According to GGA-PBE, Al8In8Ir7Cr6 (Fmm2, No. 42) has a lattice constant a of 12.72 Å, a lattice constant b of 12.72 Å and a lattice constant c of 12.60 Å.
At the r2SCAN+rVV10 level, Ga2TeS (P-6m2, No. 187) shows a lowest optical phonon at the zone centre (negative if imaginary) of 14.04 cm⁻¹.